DFT results

CdMg2ZnS4 (P3m1); HSE03; calculated band-gap energy 2.80 eV
cinnabar-type HgSe (P3221), +1.2% shear strain between [11-20] and [1-100]; DD-r2SCANH; calculated band-gap energy 1.43 eV [expt.: unstrained HgSe (F-43m): band gap = 0.0 eV (zero-gap material)]
rhombohedral Bi2Se3 (R-3m), uniaxially strained by +1% along [11-20], zero transverse strain; HSE06+D3; calculated band-gap energy 0.92 eV [expt.: unstrained Bi2Se3 (tetradymite, R-3m): band gap = 0.27 eV (298 K)]
ScZn5 (P6/mmm); DFT-r2SCAN; calculated band-gap energy 0.00 eV
Ti5Pt3Ni2Ge5 (C2); DFT-PBEsol; calculated band-gap energy 0.69 eV
TiAu4 (I4/m); LAK; calculated band-gap energy 0.00 eV
C6H4S4 (P21/c), pressure: 4.5 GPa; r2SCAN+D3(BJ)-ATM; calculated band-gap energy 0.99 eV
MoRu3Ni2 (Amm2), +1% uniaxial strain along [100]; DFT-r2SCAN; calculated band-gap energy 0.00 eV